First-principles data

Task: estimate the HSE06-D3(BJ)//r²SCAN+rVV10 result for the reaction Si2H6(g) + H* → SiH3* + SiH4(g) (exchange with a surface group; the molecule's Si atom gives one of its own H atoms to the leaving group, and takes the surface's) at a surface Si atom that is rebonded to a step on H-covered Si(001)-2×1 with rebonded SB steps (4.73 nm² cell) (remark: not checked against measurements).
Answer: activation barrier (from the adsorbed state) 1.88 eV, transition-state energy (relative to the separated reactants) 1.31 eV, reverse barrier (from the adsorbed products) 1.98 eV and overall barrier (largest rise from any state to a later one, desorption included) 1.88 eV

Task: estimate the optB88-vdW//r²SCAN+rVV10 result for the reaction SiMe3(OMe) → C4H11OSi* + H* (by C-H scission, on the surface's metal atoms; SiMe3(OMe) = methoxytrimethylsilane) on pristine (100) surface of TiN (1.16 nm² cell) (remark: r2SCAN+rVV10 missed its lab check on barriers).
Answer: activation barrier (from the adsorbed state) 1.56 eV and transition-state energy (relative to the separated reactants) 0.57 eV

Q: What does RPBE//r²SCAN+rVV10 give for the reaction OMe* + H* → MeOH (ligand's removal by adsorbed hydrogen; following MeOH → OMe* + H*) on adsorbate-free Ir(111) (1.02 nm² cell) (remark: not checked against measurements)?
A: The activation barrier (from the start of the path) is 0.43 eV, the reverse barrier (from the adsorbed products) is 0.84 eV and the overall barrier (largest rise from any state to a later one, desorption included) is 0.43 eV.

Q: What does HSE06-D3(BJ)//r²SCAN+rVV10 give for the reaction C3H9Si* + H2O → C3H10OSi + H* at a full inhibitor layer of (diethylamino)trimethylsilane (bound by SiMe3(NEt2) + H* → SiC3H9* + C4H11N; 2.5 per nm²) on a-HfO2 with an OH site density of 6.7 sites/nm² (1.19 nm² cell) (remark: r2SCAN+rVV10 missed its lab check on layers' densities and losses; one patch of a glass that a learned potential made)?
A: The activation barrier (from the adsorbed state) is 2.02 eV, the transition-state energy (relative to the separated reactants) is 1.24 eV, the reaction energy (from the separated reactants to the adsorbed products) is -0.33 eV, the reaction energy (from the separated reactants to the separated products) is 0.56 eV and the desorption energy of the gaseous product is 0.89 eV.

Task: estimate the r²SCAN+rVV10 result for the ligand transfer F* + AlCl(CH3)2 → CH3* + AlFCl(CH3), which hands CH3 to a top Al atom (originally bonded to 4 F and 2 O) on amorphous-phase AlOF (1.39 nm² cell) (remark: this method missed its lab check on barriers; a higher saddle may lie on the way; a lower path may exist; one site of one small amorphous model; other bonds change too; the barrier may be largely the molecule's release from another site; the starting site has a lower form).
Answer: activation barrier (from the adsorbed state) 1.97 eV

Task: estimate the HSE06-D3(BJ)//r²SCAN+rVV10 with a ωB97M-V cluster correction result for the etch step (*Ge)(*GeH)(*Si)Si(OH) + H2O(g) → (*Ge)(*Si)Si(OH)2 + *GeH2 (H2O breaking the Si-Ge dimer bond) on Si0.5Ge0.5(100)-(2×1), with one H on each dimer atom (at the Si that starts bonded to O at 1.66, Si at 2.36, Ge at 2.40 and Ge at 2.46 Å, whose 2.46 Å bond breaks, 1.22 nm² cell) (remark: r2SCAN+rVV10 missed its lab check on barriers; one random arrangement of the alloy).
Answer: activation barrier (from the adsorbed state) 1.20 eV, transition-state energy (relative to the separated reactants) 0.78 eV and reverse barrier 1.90 eV

Task: estimate the optB88-vdW//r²SCAN+rVV10 result for the reaction MoO2Cl* + H2 → MoHOCl(OH)* on MoO2Cl2-reacted AlN(0001) (N-H* → N-MoO2Cl*, HCl byproduct) with an initial termination of NH2 on 3/4 and NH3 on 1/4 of the top Al sites (1.00 nm² cell) (remark: not checked against measurements; the polar slab has an unscreened field; the precursor's own reaction is doubtful; the reference surface relaxed to a lower form).
Answer: activation barrier (from the adsorbed state) 1.73 eV, transition-state energy (relative to the separated reactants) 1.62 eV and reaction energy (from the separated reactants to the adsorbed products) 0.84 eV

Q: What does rev-vdW-DF2//r²SCAN+rVV10 give for the reaction O-H* + MoOCl4 → O-MoOCl3* + HCl at a full inhibitor layer of bis(dimethylamino)dimethylsilane (bound by SiMe2(NMe2)2 + H* → SiC4H12N* + C2H7N; 2.1 per nm²) on a-SiO2 with an OH site density of 4.1 sites/nm² (1.45 nm² cell) (remark: not checked against measurements; one patch of a glass that a learned potential made; the adsorbed precursor is ionized, so this holds only at about one per cell; the slab has a lower form)?
A: The activation barrier (from the adsorbed state) is 1.37 eV.

Q: What does RPBE//r²SCAN+rVV10 give for the reaction Cl* + H* → HCl(g) (recombinative desorption) at neighbouring atoms of two dimers in one row (Ge-Cl and Ge-H) on otherwise clean Ge(001)-2×1, strained by −1.5% in its plane (2.48 nm² cell) (remark: r2SCAN+rVV10 missed its lab check on barriers)?
A: The activation barrier is 1.13 eV, the reverse barrier (from the adsorbed products) is 0.04 eV and the overall barrier (largest rise from any state to a later one, desorption included) is 1.13 eV.

Q: What does r²SCAN+rVV10 give for the reaction O-H* + HfCp(NMe2)3 → O-Hf(C5H5)(NMe2)2* + HNMe2 (first ligand exchange) on hydroxylated monoclinic ZrO2(001), with 7.5 bridging OH per nm² (1.07 nm² cell) (remark: this method missed its lab check on barriers; crowded by its periodic images)?
A: The activation barrier (from the adsorbed state) is 0.22 eV, the transition-state energy (relative to the separated reactants) is -1.15 eV and the reverse barrier (from the adsorbed products) is 0.48 eV.

Q: What does r²SCAN+rVV10 give for the reaction MoCl5 → MoCl4* + Cl* at a full inhibitor layer of 3-hexyne (bound by hexyne → C6H9* + ½ H2; 3.0 per nm²) on clean platinum (111) surface (1.67 nm² cell) (remark: not checked against measurements; a surface atom is drawn up, over an unknown barrier; an unconfirmed saddle; the adsorbed precursor is ionized, so this holds only at about one per cell)?
A: The activation barrier (from the adsorbed state) is 2.43 eV.

Task: estimate the r²SCAN+rVV10 result for the etch step COF2(g) → COF (on 1 Mg and 1 O) + F (on 2 Mg) (COF2 breaking its C-F bond) on MgO(100) (clean surface) (1.41 nm² cell) (remark: not checked against measurements; a lower path may exist; the path starts from an adduct; the saddle covers only a later part of the step; the saddle may be that of another motion).
Answer: activation barrier (from the start of the path) 0.76 eV and transition-state energy (relative to the separated reactants) -0.78 eV

Q: What does optB88-vdW//r²SCAN+rVV10 give for the reaction C4H9S* → C4H8 + SH* at a full inhibitor layer of butanethiol (bound by BuSH + OH* → C4H9S* + H2O; 4.1 per nm²) on native oxide of molybdenum, modeled as amorphous MoO3 with 4.1 OH per nm² (1.46 nm² cell) (remark: r2SCAN+rVV10 missed its lab check on layers' densities and losses; its electronic state is in doubt; may be too low, as electrons probably enter the slab's coarsely sampled conduction band; one patch of a glass that a learned potential made)?
A: The activation barrier is 2.09 eV.

Task: estimate the ωB97M-V//r²SCAN+rVV10 result for the ligand transfer F* + HCl → Cl* + HF, which hands Cl to a top Al atom (originally bonded to 3 O and 3 F) on surface-fluorinated α-Al2O3(0001), 15.3 F nm⁻² (1.37 nm² cell) (remark: r2SCAN+rVV10 missed its lab check on barriers; a lower path may exist).
Answer: activation barrier (from the adsorbed state) 3.36 eV, transition-state energy (relative to the separated reactants) 3.22 eV, reverse barrier (from the adsorbed products) 2.28 eV and overall barrier (largest rise from any state to a later one, desorption included) 3.36 eV

Task: estimate the r²SCAN+rVV10 result for the reaction Ru(tmm)(CO)3 → Ru(tmm)(CO)2* + CO* (Ru(tmm)(CO)3 = tricarbonyl(trimethylenemethane)ruthenium) on clean ruthenium (0001) surface (1.01 nm² cell) (remark: this method missed its lab check on barriers; an unconfirmed saddle; the adsorbed molecule has a nearly broken bond).
Answer: activation barrier (from the adsorbed state) 0.23 eV

Task: estimate the HSE06-D3(BJ)//r²SCAN+rVV10 result for the reaction N-H* + ZrCp(NMe2)3 → N-Zr(C5H5)(NMe2)2* + HNMe2 (ZrCp(NMe2)3 = (cyclopentadienyl)tris(dimethylamido)zirconium) on amorphous Si3N4 surface with 4.3 NH2 nm⁻² and 4.3 NH nm⁻² (1.16 nm² cell) (remark: r2SCAN+rVV10 missed its lab check on barriers; its edge-sharing tetrahedra may be unusually reactive; one patch of a glass that a learned potential made; the slab has a lower form).
Answer: activation barrier (from the adsorbed state) 0.53 eV and transition-state energy (relative to the separated reactants) -0.69 eV